When the recoil ejection of Si(CH3)3 from the surface of α-cristobalite SiO$_{2}$(101), 2.4 nm⁻² OSiMe3 + 2.4 nm⁻² OH (outward momentum normal to the surface imparted to the entire Si(CH$_{3}$)$_{3}$ moiety, attached via 1 Si–O bond with its Si lying 2.25 Å beneath the topmost atom, 1.63 nm² simulation cell, 0 K) is calculated with r2SCAN molecular dynamics (remark: not checked against measurements; the threshold for a recoil of one of its atoms alone could be quite different), the recoil ejection threshold is 8.72 eV and the ratio of threshold recoil energy to frozen-atom removal energy is 1.46.